Simulation summary

Compound, Symmetry, Case, Functional, Remark, Result
alpha-alumina, R-3c, "substitutional silicon impurity at the aluminum site adjacent to a substitutional germanium impurity at the aluminum site, charge 0, atom: O with 1 Si at 1.82 Å, 2 Al at 1.84 to 1.89 Å and 1 Ge at 2.37 Å, 1.8 Å from the defect", r2SCAN meta-GGA, -, ground-state partial charge on oxygen from Bader analysis -1.63 e; O Bader charge variation ΔQ with respect to the perfect lattice 0.05 e
gaseous CoF(NH2), -, name: amidofluorocobalt, CCSD(T)//ωB97X-D3(BJ), not checked against measurements, vertical ionization energy 9.46 eV